DFT results

## SrSc2Pt9 (space group R-3m)
DFT (r2SCAN) results
small-sphere absorption in water over the 400–700 nm range: 13 μm²/μm³
small-sphere absorption in water over the 700–1350 nm range: 3.8 μm²/μm³

## SrIrP (space group P2_13)
DFT (r2SCAN) results
small-sphere absorption in water over the 400–700 nm range: 15 μm²/μm³
small-sphere absorption in water over the 700–1350 nm range: 6.4 μm²/μm³

## Y4GeCBi (space group Cmcm)
DFT (r2SCAN) results
small-sphere absorption in water over the 400–700 nm range: 14 μm²/μm³
small-sphere absorption in water over the 700–1350 nm range: 7.7 μm²/μm³

## SrPdIn2Ge (space group I4mm)
DFT (r2SCAN) results
small-sphere absorption in water over the 400–700 nm range: 14 μm²/μm³
small-sphere absorption in water over the 700–1350 nm range: 6.9 μm²/μm³

## Ni3Zn7 (space group C2/m)
DFT (r2SCAN) results
small-sphere absorption in water over the 400–700 nm range: 16 μm²/μm³
small-sphere absorption in water over the 700–1350 nm range: 5.6 μm²/μm³

## Y2CuAg3 (space group P4mm)
DFT (r2SCAN) results
small-sphere absorption in water over the 400–700 nm range: 19 μm²/μm³
small-sphere absorption in water over the 700–1350 nm range: 7.3 μm²/μm³

## VFePd2 (space group P4/mmm)
DFT (r2SCAN) results
small-sphere absorption in water over the 400–700 nm range: 10 μm²/μm³
small-sphere absorption in water over the 700–1350 nm range: 3.0 μm²/μm³

## Sc5Al2As (space group I4/mcm)
DFT (r2SCAN) results
small-sphere absorption in water over the 400–700 nm range: 20 μm²/μm³
small-sphere absorption in water over the 700–1350 nm range: 4.9 μm²/μm³

## Y2Rh5As2 (space group P4/mmm)
DFT (r2SCAN) results
small-sphere absorption in water over the 400–700 nm range: 17 μm²/μm³
small-sphere absorption in water over the 700–1350 nm range: 3.8 μm²/μm³

## Ba3Au4Ge2 (space group C2/m)
DFT (r2SCAN) results
small-sphere absorption in water over the 400–700 nm range: 30 μm²/μm³
small-sphere absorption in water over the 700–1350 nm range: 5.8 μm²/μm³

## Ca2RhIr3Ge4 (space group P-4m2)
DFT (r2SCAN) results
small-sphere absorption in water over the 400–700 nm range: 21 μm²/μm³
small-sphere absorption in water over the 700–1350 nm range: 5.1 μm²/μm³

## AgTaSe3 (space group Cmcm)
DFT (r2SCAN) results
small-sphere absorption in water over the 400–700 nm range: 5.9 μm²/μm³
small-sphere absorption in water over the 700–1350 nm range: 1.6 μm²/μm³